Calculated properties

SrGdAgSe₂S (space group Cmcm) by r2SCAN+rVV10 => average spin moment m_s per Gd site including the moments it induces 7 μ_B
TlSn₂VCl₈ (space group P1̄) by r2SCAN+U+rVV10 => m_e* (DOS) 4.5 m_e, conduction band effective density of states N_c at room temperature 2.4e+20 cm⁻³, splitting between the lowest CB and the next like-spin CB 1.26 eV, absolute energy difference between the majority- and minority-spin conduction band edges 1.22 eV, effective mass of holes 3.9 m_e, hole DOS effective mass 3.7 m_e